compound; space group; functional; total magnetic moment per atom [Bohr magnetons per atom]
LaSi2P6; No. 36; r2SCAN; 0.00
Ga3InO6; No. 2; r2SCAN; 0.00
Cu2YTe3; No. 12; PBEsol; 0.00
Zn3PtSr2; No. 8; r2SCAN; 0.00
PtCu5Al2; P-4m2; r2SCAN; 0.00
MgLaB3O7; No. 67; r2SCAN; 0.00
η-Hf3N2; -; r2SCAN; 0.00
Cu3As; Pm-3m; r2SCAN; 0.00
Zr31GaN32; No. 221; r2SCAN; 0.00
ZrGeO4; I41/a; r2SCAN; 0.00
Ag2ZnSnTe2S2; Fmm2; r²SCAN+rVV10; 0.00
AuV5; No. 65; r2SCAN; 0.00